DFT-r2SCAN run on monoclinic LaAuSn2 (No. 11) finished: mean Bader basin volume V_Bader of La = 24.1 Å3, mean Bader basin volume V_Bader of Au = 27.3 Å3, mean Bader basin volume V_Bader of Sn = 27.6 Å3